When substitutional yttrium in cubic Au (space group #229) (1 in 32) is calculated with PBEsol, the density of electronic states g(E) within roughly 0.4 eV on either side of the Fermi level is 0.275 states/eV per atom.
We ran LAK on Si substituting for Sn (site 2 of 4) in Sn4GeS4Se6 (space group P3m1) (1 in 12) (remark: doubtful: it includes the strain energy of another functional's geometry) and found that its substitution energy E_sub is 0.29 eV.